Computed values

* SiTe (Cmc21), biaxially strained by -3% in the (010) plane: PET-OMAD-S+D3(BJ) (machine-learned potential) (remark: doubtful: it relaxed to a cell whose proportions differ from the given one's by over 8%) strain-induced change in total energy 10.73 meV atom⁻¹, average of the two in-plane principal stresses (tension taken as positive) -2.503 GPa
* Mo2O3 (R-3c), uniaxial [11-20] strain of +1.5%, laterally clamped: PBEsol frequency of the lowest Γ-point optical mode (negative values denote imaginary frequencies) 238.4 cm^-1
* Nb3MoS8 (R3m), biaxially strained by -3% in the (0001) plane: r2SCAN+D3(BJ) frequency of the lowest Γ-point optical mode (negative values denote imaginary frequencies) 106.9 cm^-1
* NbF2Cl2 (P2/c), 4.5 GPa: optB86b-vdW density of electronic states g(E) within roughly 0.2 eV on either side of the Fermi level 0.983 states/eV per atom